Calculated properties

* trigonal Hf3TiSe5Te3 (space group P3m1), at 2 GPa: HISS density of states within about 0.4 eV of the Fermi energy 0.160 states/eV per atom
* monoclinic AgCuBi (space group C2/m): r2SCAN+SOC density of states within about 0.2 eV of the Fermi energy 0.394 states/eV per atom